r²SCAN gives a vacant O site with H introduced at the defect near the boundary between Al2O3 and (001)-oriented Ge (a-Al2O3, 0.4 Å from interface 1 = upper Ge(001) surface in contact with Al2O3) (remark: one site in one model; one charge is only metastable; includes a wider rearrangement of the stack; its rebonding leaves an atom further out short of a bond; the same calculation in HSE06 missed its lab check) a defect level (+1/0) above EV of germanium of 0.88 eV, a defect level (+1/-1) above EV of germanium of 0.41 eV and a defect level (0/-1) above EV of germanium of -0.06 eV.
r²SCAN predicts that V_Ge near the GeO2/Ge(001) interface (site with 1 Ge and 3 O neighbors in amorphous GeO2, 0.1 Å away from interface 2) (remark: one site in one model; one charge is only metastable; the defect moves or rebonds away from this site; includes a wider rearrangement of the stack; the same calculation in HSE06 missed its lab check) has a defect level (0/-1) above EV of germanium of 1.77 eV and a defect level (0/-2) above EV of germanium of 1.01 eV.
HISS predicts that SiO2/Ge(001) interface with a nearby oxygen vacancy (site with 1 Ge and 1 Si neighbors in amorphous SiO2, 0.7 Å away from interface 2) (remark: one site in one model; one charge is only metastable; the same calculation in HSE06 missed its lab check) has a defect level (+2/+1) above EV of germanium of -0.22 eV, a defect level (+2/0) above EV of germanium of -0.87 eV and a defect level (+1/0) above EV of germanium of -1.52 eV.
TASK gives a Ge dangling bond (backed by three Ge) with added OH near the HfO2/Ge(001) interface (depth 0.6 Å in the Ge, lower (001) face against HfO2, interface 2) (remark: one site in one model; one charge is only metastable; a lower structure may be missing; the passivant also bonds to other atoms; a nearby site is lower; a lower state of another sort isn't counted; its depth differs with its charge; the same calculation in HSE06 missed its lab check) a defect level (0/-1) above EV of germanium of 1.85 eV.